Simulation summary

formula; symmetry; system; theory; remark; work function [eV]
PtSe2Br2; -; neutral Br vacancy in a sheet, 20-atom cell; PBEsol; doubtful; 5.91
orthorhombic Ba3O (110); Cmme, #67; 6.0 Å thick film; TM; -; 2.21
rhombohedral InSbSe2 (11-20); R-3m, #166; 10.4 Å thick film; r2SCAN+rVV10+SOC; -; 4.16
Au2PdMg4; -; thin (0001)-oriented layer, about 15 Å thick, orientation given in the ordered crystal's axes, with aluminum in place of the outermost magnesium; r2SCAN; -; 4.44
tetragonal NiCaSiGe2 (100); I4mm, #107; 4.2 Å thick film; HSE06; -; 4.22
monoclinic Sn2Pt (010); P2_1/c, #14; 6.6 Å thick film; r2SCAN; -; 4.28
Hf5S8Se2; -; neutral Se vacancy in a sheet, 30-atom cell; PBEsol; -; 4.91
tetragonal NiLaGeN (100); P4/nmm, #129; 3.8 Å thick film; LDA; -; 3.24